DFT results

Ti₃MoS₈ (P6̄m2) by PBE+D3(BJ) → E_f -1.19 eV per atom
Pb2ZrHfO6 (Pmm2) by rev-vdW-DF2 (remark: doubtful: it includes the strain energy of another functional's geometry) → E_f -2.75 eV per atom
CoNiCu (P3m1) by DFT (PBE) → E_f 0.06 eV per atom
HgCdTe₂ (Ima2) by MACE-MPA-0 (machine-learned potential) → E_f -0.34 eV per atom